First-principles data

We ran DFT (r2SCAN) on BaMnO6Rh (P312, trigonal) (temp. 600 K) and found that its median free path (heat carriers) is 6.1 nm, its median speed (heat carriers) is 2.5 km/s and its median lifetime (heat carriers) is 2.8 ps.

When Al2O7Si2 (C2/c, monoclinic) (temp. 300 K) is calculated with DFT (r2SCAN), the median free path (heat carriers) is 140 nm, the median speed (heat carriers) is 4.7 km/s and the median lifetime (heat carriers) is 26 ps.

When AuCuS2Se2 (P2_1/m, monoclinic) (temp. 300 K) is calculated with DFT (r2SCAN), the median free path (heat carriers) is 69 nm, the median speed (heat carriers) is 1.9 km/s and the median lifetime (heat carriers) is 34 ps.

We ran DFT (r2SCAN) on BaCuScSe3 (Cmcm) (at 300 K) and found that its median free path (heat carriers) is 19 nm, its median speed (heat carriers) is 2.0 km/s and its median lifetime (heat carriers) is 9.7 ps.

When As7BiGa8 (F-43m, cubic) (temp. 300 K) is calculated with DFT (r2SCAN), the median free path (heat carriers) is 110 nm, the median speed (heat carriers) is 2.3 km/s and the median lifetime (heat carriers) is 67 ps.

We ran r2SCAN+rVV10 on In7Te10 (R32) (at 600 K) and found that its median free path (heat carriers) is 42 nm, its median speed (heat carriers) is 1.4 km/s and its median lifetime (heat carriers) is 23 ps.

We ran DFT (r2SCAN) on AlB2-type B2Ti (P6/mmm, hexagonal) (temp. 300 K) and found that its median free path (heat carriers) is 480 nm, its median speed (heat carriers) is 7.0 km/s and its median lifetime (heat carriers) is 68 ps.

When orthorhombic N5Ta3 (temp. 600 K) is calculated with DFT (r2SCAN), the median free path (heat carriers) is 31 nm, the median speed (heat carriers) is 3.0 km/s and the median lifetime (heat carriers) is 10 ps.

We ran DFT (r2SCAN) on CuLuO2 (P6_3/mmc, hexagonal) (temp. 600 K) and found that its median free path (heat carriers) is 70 nm, its median speed (heat carriers) is 2.8 km/s and its median lifetime (heat carriers) is 21 ps.

We ran r2SCAN+U on As2Ni2O8Sr (R-3, rhombohedral) (temp. 300 K) and found that its median free path (heat carriers) is 2.1 nm, its median speed (heat carriers) is 2.2 km/s and its median lifetime (heat carriers) is 1.2 ps.

When Al3CoO6 (R3, rhombohedral) (temp. 300 K) is calculated with r2SCAN+U, the median free path (heat carriers) is 75 nm, the median speed (heat carriers) is 5.7 km/s and the median lifetime (heat carriers) is 12 ps.

We ran DFT (r2SCAN) on Y3SbO7 (P-1) (at 300 K) and found that its median free path (heat carriers) is 59 nm, its median speed (heat carriers) is 3.7 km/s and its median lifetime (heat carriers) is 14 ps.

When NiO10P2V2 (P2_1/c, monoclinic) (temp. 600 K) is calculated with r2SCAN+U, the median free path (heat carriers) is 13 nm, the median speed (heat carriers) is 3.5 km/s and the median lifetime (heat carriers) is 3.1 ps.

We ran r2SCAN+U on CrLaO6Sb (Cc, monoclinic) (temp. 300 K) and found that its median free path (heat carriers) is 22 nm, its median speed (heat carriers) is 2.9 km/s and its median lifetime (heat carriers) is 7.8 ps.

When FeO8Rh3Zn2 (R-3m, rhombohedral) (temp. 300 K) is calculated with r2SCAN+U, the median free path (heat carriers) is 160 nm, the median speed (heat carriers) is 3.1 km/s and the median lifetime (heat carriers) is 43 ps.

When ZrSnO4 (I-4m2) (at 600 K) is calculated with DFT (r2SCAN), the median free path (heat carriers) is 19 nm, the median speed (heat carriers) is 3.3 km/s and the median lifetime (heat carriers) is 5.1 ps.